First-principles data

| crystal | space group | system | theory | result | experiment |
|---|---|---|---|---|---|
| (0 1 0)-oriented CdSb surface | Pbca | film 8.3 angstroms in thickness | PBEsol | ionization potential 4.5 eV | - |
| (1 1 0)-oriented cubic SnTe surface | - | film 13.6 angstroms in thickness | PBE | electron affinity 4.0 eV | SnTe (cubic, Fm-3m): electron affinity 4.5 eV (298 K) |